Hg2SnSiP4 [No. 82], Cu_i center by DFT-r2SCAN => effective volume of one added copper atom 20.4 Å3, change in total cell magnetisation on addition of one copper atom 0.00 μB
Cd5Te4Se [No. 156], Cu_i center by r2SCAN+rVV10 => effective volume of one added copper atom 16.8 Å3, change in total cell magnetisation on addition of one copper atom 0.00 μB